FeAsS (space group P21/c)
functional: rSCAN
CBM effective mass: 2.85 m_0